formula & symmetry & case & method & result \\
\hline
La-Rh-Au compound La₂Rh₂Au & P2/m & - & DFT-PBEsol & cell parameter a 3.930 angstrom; lattice constant b 3.870 angstrom; cell length c 7.541 angstrom; mass density 10.21 g/cm³; average nearest-neighbour interatomic distance 2.766 angstrom; avg. distance from Au to its 2 NNs 2.733 angstrom \\
InAl₄N₂P₃ & R3m & (10-10) plane strained biaxially by +3% & DFT (r2SCAN) & cell parameter a 3.621 angstrom; cell length c 46.20 angstrom; mass density 3.186 g/cm³; average nearest-neighbour interatomic distance 2.117 angstrom; minimum first-shell distance around N 1.897 angstrom; first-shell N bond distance (max.) 1.912 angstrom \\
magnesium zinc oxide (MgZnO₂) & P4/mmm & -0.5% uniaxial strain parallel to [110] & DFT (r2SCAN) & cell parameter a 2.996 angstrom; cell length c 4.241 angstrom; mass density 5.310 g/cm³; average nearest-neighbour interatomic distance 2.111 angstrom; minimum first-shell distance around O 2.111 angstrom; first-shell O bond distance (max.) 2.125 angstrom \\
MnCo & Pmma & at 4 GPa & DFT (r2SCAN) & cell parameter a 3.876 angstrom; lattice constant b 2.402 angstrom; cell length c 4.268 angstrom; mass density 9.516 g/cm³; average nearest-neighbour interatomic distance 2.383 angstrom; minimum first-shell distance around Mn 2.382 angstrom \\